DFT results

r2SCAN+rVV10 gives PaOBr (R-3m) a hole mass (in the ab plane) of 8.7 m_e. r2SCAN predicts that tetragonal TaRhPd₆ (I4/mmm, No. 139) has an interband ε2 (0.5 eV) of 60, an interband ε2 (0.75 eV) of 59, an interband ε2 (1 eV) of 57, an interband ε2 (1.25 eV) of 52, an interband ε2 (1.5 eV) of 45 and an interband ε2 (2 eV) of 33.